Simulation summary

r2SCAN+rVV10 run on monoclinic Ga₄Al₃P₃As₄ (Cm, #8), neutral antisite As on the Al sublattice (As_Al) (next to 1 As and 3 P), 28-atom cell, chemical potentials of the pure elements finished: defect formation enthalpy ΔH_f = 3.04 eV
r2SCAN+SOC run on TiNbCo6 (Fm-3m), V substituting for Ti, 1 in 4 finished: ΔE_sub = 0.40 eV
r2SCAN+rVV10 run on trigonal Ta₂W₂S₃Se₅ (P3m1, #156) finished: length of lattice vector a = 3.326 Å, c-axis lattice parameter = 25.57 Å
MACE-MPA-0 (machine-learned potential) run on orthorhombic CsAlH₂ (Cmcm, #63) finished: mean atomic volume = 24.1 A^3/atom
r2SCAN+rVV10 run on tetragonal Zr₂RuGe₂ (P4/mbm, #127) finished: density of electronic states g(E) within roughly 0.4 eV on either side of the Fermi level = 0.386 states/eV per atom
HSE03 run on monoclinic Hg₂ZnSeTe₂ (Cm, #8), (010) facet, 8.8 Å thick layer finished: calculated band-gap energy = 1.49 eV
DFT-r2SCAN run on tetragonal Hf₅Zn (P4/mmm, #123) finished: mean atomic volume = 21.0 A^3/atom
DFT-r2SCAN run on tetragonal Sc₄TiSb₅ (I4/mmm, #139) finished: formation enthalpy = -0.98 eV/atom
HSE06+D3(BJ) run on trigonal Hf₃Zr₂S₈Te₂ (P-3m1, #164) finished: density of electronic states g(E) within roughly 0.4 eV on either side of the Fermi level = 0.144 states/eV per atom
DFT-r2SCAN run on In₂Ga₄Te₅Se, neutral antisite Ga on the In sublattice (Ga_In) (next to 1 Ga, 2 Se and 1 Te) in a sheet, 36-atom supercell (remark: doubtful) finished: IP = 5.36 eV
DFT-r2SCAN run on trigonal Pd₂SnSe₃ (P-3, #147), neutral Ne interstitial (Neᵢ), 36-atom cell, chemical potentials of the pure elements finished: defect formation enthalpy ΔH_f = 1.60 eV
DFT-PBEsol run on rhombohedral Ca₂LaAg₂Ge₂ (R-3m, #166) (remark: without LO-TO splitting) finished: highest-frequency Γ mode without LO–TO splitting = 206 1/cm
r2SCAN+rVV10 run on tetragonal RhCo₂Ni₉ (P4/mmm, #123), neutral Ni vacancy defect (Vac_Ni) (site 2 of 4), 48-atom supercell finished: density of electronic states g(E) within roughly 0.4 eV on either side of the Fermi level = 1.063 states/eV per atom, spin polarisation near the Fermi level = -70.19 %, total spin magnetic moment of the cell = 46.42 μB, largest single-site spin moment (m_max) = 2.088 μB
DFT-PBEsol run on tetragonal Mn₃Co₄Al (I4/mmm, #139), Zn-on-Al substitution (Zn_Al), 1/4 substitution finished: length of lattice vector a = 3.962 Å, c-axis lattice parameter = 11.29 Å, mean dopant-site bond length (CN = 8) = 2.473 Å, relative change in volume per atom = -0.239 %
DFT-PBEsol run on Fe2Mo (P63/mmc), (10-10) surface, 12.0 Å film finished: density of electronic states g(E) within roughly 0.2 eV on either side of the Fermi level = 1.317 states/eV per atom, spin polarisation near the Fermi level = 1.24 %, largest single-site spin moment (m_max) = 2.491 μB
DFT-HSE06 run on rhombohedral Mg₄RhAu₂Ag (R-3m, #166), neutral Au vacancy defect (Vac_Au), 32-atom supercell finished: density of electronic states g(E) within roughly 0.4 eV on either side of the Fermi level = 0.291 states/eV per atom
rVV10 run on InAt3 (C2/m), sheet, 1 layer finished: formation enthalpy = -0.39 eV/atom
DFT (LDA) run on Rh4CoAl5 (P4/mmm), (110) surface, 8.3 Å film finished: density of electronic states g(E) within roughly 0.2 eV on either side of the Fermi level = 0.479 states/eV per atom, largest single-site spin moment (m_max) = 0.005 μB
DFT-HSE06 run on rhombohedral CsHSe (R3m, #160), neutral Se vacancy defect (Vac_Se), 36-atom supercell finished: mean radial shift ⟨Δr⟩ of the defect's first neighbours (negative if inward) = -1.326 Å, max. displacement of host atoms = 1.326 Å
DFT-PBEsol run on rhombohedral Sc₂SeS (R3m, #160) finished: calculated band-gap energy = 0.00 eV
HISS run on CaZrO₃, slab model of the (010) surface, ≈10-Å-thick layer with the outermost Ca substituted by Mg, indices in the ordered crystal's lattice basis finished: calculated minimum direct band gap = 4.837 eV
DFT-r2SCAN run on LaPd9In2 (P4/mmm), Cd substituting for In, 1 in 4 finished: length of lattice vector a = 4.105 Å, c-axis lattice parameter = 12.01 Å, mean dopant-site bond length (CN = 12) = 2.850 Å, relative change in volume per atom = -0.062 %
HISS run on hexagonal Rh₃Pt (P6₃/mmc, #194) finished: density of electronic states g(E) within roughly 0.2 eV on either side of the Fermi level = 1.373 states/eV per atom
DFT-HSE06 run on orthorhombic ZnCdSe₂ (Pmn2₁, #31) finished: formation enthalpy = -0.75 eV/atom